optB86b-vdW predicts that hexagonal NiMoSb₂ (space group P6₃/mmc) has a density of states within about 0.2 eV of the Fermi level of 0.482 states/eV per atom.
r2SCAN+rVV10 predicts that tetragonal TlCuSe (space group P4/nmm) has an elastic constant C44 of 5.34 GPa and a Poisson's ratio (Hill average) of 0.394.
DFT-PBEsol gives tetragonal MoZrTi₂O₈ (space group P422) a volume of 10.0 Å³ per atom.
DFT-PBEsol predicts that monoclinic Cu₂Sn₂Te₃ (space group P2₁/c) (under 4 GPa pressure) has a density of states within about 0.4 eV of the Fermi level of 0.323 states/eV per atom.
SevenNet-l3i5 (machine-learned potential) predicts that Fe4Ni (space group I4/m) has a volume of 11.7 Å³ per atom.
DFT-PBEsol gives trigonal TaNb₂CN₂ (space group P3̄m1) a volume of 10.7 Å³ per atom.
AM05 predicts that orthorhombic ZnInGaSnN₄ (space group Aem2) (Cm ordering, 100% unlike pairs) (remark: doubtful: it includes the strain energy of another functional's geometry) has an energy relative to the Pm order of -39.87 meV/atom.
DFT (r2SCAN) predicts that tetragonal W₆PtRh (space group P4/mmm) (under 4.5 GPa pressure) has a lattice constant a of 3.944 Å, a lattice constant c of 7.885 Å, a density of 18.97 g/cm³, a mean distance to the nearest neighbour of 2.781 Å, a shortest distance from Pt to its first shell of neighbours of 2.788 Å and a longest distance from Pt to its first shell of neighbours of 2.798 Å.